{"compound": "clean (110) surface of tungsten", "system": "reaction SiH2(NEt2)2 → SiH2(NEt2)* + NEt2* (SiH2(NEt2)2 = bis(diethylamino)silane) at a full inhibitor layer of aniline (bound by aniline → C6H6N* + ½ H2; 2.7 per nm²), surface cell area 1.48 nm², p = 10 Pa", "method": "transition-state theory on optB88-vdW//r²SCAN+rVV10", "remark": "not checked against measurements; the inhibitors move aside, over an unknown barrier; the product can fall back, so it assumes a further step that takes 1 s; with estimated vibrations", "log10 of the net rate per site in s⁻¹ at 150 °C, for this reaction in the absence of competing ones": -31.5, "log10 of the net rate per site in s⁻¹ at 250 °C, for this reaction in the absence of competing ones": -28.7, "log10 of the net rate per site in s⁻¹ at 350 °C, for this reaction in the absence of competing ones": -26.8}